{"formula": "monoclinic Pb₃SnSe₂Te₂", "sg": "No. 8", "case": "(010) surface plane, 4.4 Å thick film", "xc": "GGA-PBEsol", "calculated lowest direct band-gap energy E_dir [eV]": 1.107}
{"formula": "NaTaN2", "sg": "I-42d", "case": "(110) surface, 7.5 Å film", "xc": "HISS", "calculated lowest direct band-gap energy E_dir [eV]": 2.568}